DFT results

crystal	system	method	mean length of its Si-Si bonds to the surface (before the kick) [Å]	mean Si-H bond length within the group (before the kick) [Å]	Q_Bader(group) before recoil [e]
Si(111), with one H on each top Si atom, then modified (added H: 3.5 per nm²)	recoil ejection of SiH2 from the surface, COM kick to SiH2 along the outward normal, 2 Si-Si bonds to slab, group's Si at depth 0.94 Å from topmost atom, A_cell = 1.15 nm², T = 0 K	r2SCAN meta-GGA	2.37	1.49	0.14